Simulation summary

Ga$_4$AlP$_2$As$_3$ (No. 160) by PBE => hole mass (harmonic mean over directions) 0.179 m_e
K$_2$Ag$_2$SiGeO$_6$ (No. 5) by r2SCAN => formation energy -1.68 eV/atom
In$_2$PSb (No. 156), neutral vacancy on the indium sublattice (next to 1 P and 3 Sb), supercell of 36 atoms by PBEsol (remark: doubtful) => density of states within about 0.4 eV of the Fermi level 0.198 states/eV per atom
LaYAlGaO6 (R3), Zn substituting for Al, 1 in 4 by r2SCAN (remark: doubtful: it includes the strain energy of another functional's geometry) => substitution energy 6.60 eV
HfSeTe, two-dimensional structure by LAK (remark: doubtful) => electron affinity 4.56 eV
InGaAs$_2$(100) surface (No. 5), 8.4 Å thick by PBE => mean distance to the nearest neighbour 2.529 Å, distance between the film's outermost nuclei 7.023 Å, shortest distance between two atoms 2.473 Å
Sn$_2$PtS$_2$Se$_4$ (No. 8), two-dimensional structure, 2 ML by PET-OMat-S+D3(BJ) (machine-learned potential) => cleavage energy 0.44 J/m2
WTaTe$_4$ (No. 187), iron atom occupying a tantalum lattice site, 1 in every 4 substituted by LDA (remark: doubtful) => density of states within about 0.4 eV of the Fermi level 0.233 states/eV per atom
GaAlS$_3$(100) surface (No. 12), 22.7 Å thick by HSE06@PBE => calculated band gap 2.42 eV
Ta$_5$NbN$_6$ (No. 6), antimony atom occupying a tantalum lattice site (site 1 of 5), 1 in every 10 substituted by PBEsol => density of states within about 0.4 eV of the Fermi level 0.153 states/eV per atom
GeBiSbTe₄ (R3m), 2D slab, 1 monolayer by PBEsol => calculated band gap 0.85 eV [measured: bulk GeBiSbTe4 (trigonal, R-3m): band gap = 0.2 eV]
AlSb(100) surface (No. 119), 5.5 Å thick by SevenNet-l3i5 (machine-learned potential) => surface energy 0.23 J/m2